Computed values

Compound, Symmetry, Theory, E_vac − E_F [eV]
cubic Co₂RuAl(111) slab, Fm3̄m, r2SCAN, 4.46